We ran rev-vdW-DF2 on the band of the symmetric N-H stretch of weakly hydrogen-bonded NH2 bonded to Si (one mode per cell) at the reacting site after the step N-H* + MoO2Cl2 → N-MoO2Cl* + HCl on dimerized Si(100)-(2×1) slab with one Si–NH₂ and one Si–H bond per dimer (all Si–NH₂ on the same side of the row) (cell area 1.2 nm²) (remark: the product may have lower forms) and found that its average interatomic distance in the bonds that stretch is 1.020 Å.
When the band of the symmetric C-H stretch of CH2 bonded to C and Si (one mode per cell) at the reacting site after the step N-H* + Si(nPr)Cl3 → N-Si(nPr)Cl2* + HCl on β-phase Si₃N₄ (0001) surface with areal densities of 6.0 NH₂/nm² and 6.0 NH/nm² (cell area 1.5 nm²) is calculated with GGA-PBEsol (remark: the product may have lower forms), the average interatomic distance in the bonds that stretch is 1.109 Å.